{"compound": "α-cristobalite SiO2(101) with 4.9 single silanols per nm²", "system": "C atom (in C5H15N2O3Sn; bonded to 3 H and N; one of 4 alike) of the adsorbed product of the step O-SnMe(NMe2)2* + O3 → O-Sn(NMe2)2(OOOMe)* (earlier: SnMe(NMe2)3 binds at O-H and loses NMe2 as HNMe2), coverage 0.61 per nm²", "method": "HSE06 ΔSCF on r2SCAN+rVV10 geometries", "remark": "not checked against measurements; the product may have lower forms", "core-level C 1s binding-energy shift (relative to C bonded to 3 H and N in gaseous SnMe(NMe2)3) [eV]": 0.57}
{"compound": "bare β-Si₃N₄ (0001) surface", "system": "C atom (bonded to O and Co, and to N of the surface; one of 2 alike) of intact adsorbed dicobalt hexacarbonyl tert-butylacetylene, coverage 0.67 per nm²", "method": "HSE06 ΔSCF on r2SCAN+rVV10 geometries", "remark": "not checked against measurements; the surface is metastable, as it has a lower form; partly dissociated, with a bond stretched by over 18%; at best metastable, as a reacted form is lower; a bond of the surface opens; less sure, as electrons probably drifted into a level that the hole pulls down", "core-level C 1s binding-energy shift (relative to C bonded to O and Co in gaseous CCTBA, a mean over 6 such atoms) [eV]": -1.28}
{"compound": "bare Ru(0001) slab", "system": "C atom (bonded to H and 2 C) of intact adsorbed HfCp2Me2, coverage 0.99 per nm²", "method": "PBEsol ΔSCF on r2SCAN+rVV10 geometries", "remark": "not checked against measurements; partly dissociated, with a bond stretched by over 18%", "core-level C 1s binding-energy shift (relative to C bonded to H, 2 C and Hf in gaseous HfCp2Me2, after adding the adsorbate-free surface's work function) [eV]": -0.81}
{"compound": "bare W(110)", "system": "C atom (bonded to 3 H and Al, and to W of the surface) of intact adsorbed AlMe2Cl, coverage 0.88 per nm²", "method": "r2SCAN ΔSCF on r2SCAN+rVV10 geometries", "remark": "not checked against measurements; at best metastable, as a reacted form is lower", "C 1s CLS (reference: C bonded to 3 H and Al in AlMe2Cl gas, WF of the adsorbate-free surface added) [eV]": -1.67, "initial-state part of the C 1s shift (relative to C bonded to 3 H and Al in gaseous AlMe2Cl, after adding the adsorbate-free surface's work function) [eV]": 1.30, "final-state (screening) part of the C 1s shift (relative to C bonded to 3 H and Al in gaseous AlMe2Cl, after adding the adsorbate-free surface's work function) [eV]": -2.97}